Simulation summary

When the reaction GeCl4(g) + H* → GeCl3* + HCl(g) (exchange with a surface group; the two bonds swap partners) at a surface Si atom on Si(001)-2x1:H (2.36 nm² supercell) is calculated with transition-state theory on HSE06-D3(BJ)//r2SCAN+rVV10 (remark: not checked against measurements), the lg(k/s⁻¹), adsorbed state → TS, at 800 °C is 6.0 and the lg(k/s⁻¹), adsorbed state → TS, at 1000 °C is 7.2.

When the reaction Si3H8(g) → SiH(SiH3)2* + H* (dissociative adsorption; SiH(SiH3)2 goes to the Ge atom and H to the Si atom) at the two atoms of one dimer (bare Si and bare Ge) on otherwise H-covered Si(001)-2×1 (2.36 nm² cell) is calculated with transition-state theory on HSE06-D3(BJ)//r2SCAN+rVV10 (remark: r2SCAN+rVV10 missed its lab check on barriers), the lg(k/s⁻¹), adsorbed state → TS, at 800 °C is 10.9 and the lg(k/s⁻¹), adsorbed state → TS, at 1000 °C is 11.1.

When the reaction O-Hf(C5H5)(NMe2)2* → O-Hf(C5H5)(NMeCH2)* + HNMe2 (hydrogen transfer between ligands; following O-H* + HfCp(NMe2)3 → O-Hf(C5H5)(NMe2)2* + HNMe2; the grafted Hf is bonded to one O of the surface) on hydroxylated α-cristobalite SiO₂(101) with 4.9 single silanols per nm² (1.63 nm² supercell) is calculated with transition-state theory on rev-vdW-DF2//r2SCAN+rVV10 (remark: not checked against measurements), the lg(k/s⁻¹) at 100 °C is -5.5, the lg(k/s⁻¹) at 200 °C is -1.6, the lg(k/s⁻¹) at 300 °C is 0.9 and the lg(k/s⁻¹) at 400 °C is 2.7.

When the ligand transfer F* + Si(CH3)4 → CH3* + SiF(CH3)3, which hands CH3 to a top Si atom (originally bonded to 3 N and 1 F) on F/NH-terminated β-Si₃N₄(0001) (6.0 F/nm², 6.0 NH/nm²) (1.50 nm² supercell) is calculated with transition-state theory on rev-vdW-DF2//r2SCAN+rVV10 (remark: r2SCAN+rVV10 missed its lab check on barriers; a lower path may exist), the log10 of the rate coefficient in s⁻¹ for crossing the activation barrier from the adsorbed state, 150 °C is -26.7, the log10 of the rate coefficient in s⁻¹ for crossing the activation barrier from the adsorbed state, 250 °C is -19.2 and the log10 of the rate coefficient in s⁻¹ for crossing the activation barrier from the adsorbed state, 350 °C is -14.1.

When the reaction N2H4 → NH2* + NH2* (dissociative adsorption) on bare W(110) (1.13 nm² cell) is calculated with transition-state theory on r2SCAN+rVV10 (remark: this method missed its lab check on barriers), the lg(k/s⁻¹), adsorbed state → TS, at 100 °C is 9.5, the lg(k/s⁻¹), adsorbed state → TS, at 200 °C is 10.3, the lg(k/s⁻¹), adsorbed state → TS, at 300 °C is 10.9 and the lg(k/s⁻¹), adsorbed state → TS, at 400 °C is 11.3.